First-principles data

Cs2S5 (dicesium pentasulfide) (P2_12_12_1); r²SCAN+rVV10; shear modulus 6 GPa; Young's modulus 17 GPa
Rb3Ga2As2 (Immm); LDA; shear modulus 12 GPa; Young's modulus 30 GPa
Ni4SnGe3 (Imm2); r2SCAN; shear modulus 49 GPa; Young's modulus 132 GPa
Ba3SrZn2W2O12 (R3m); r2SCAN; shear modulus 64 GPa; Young's modulus 168 GPa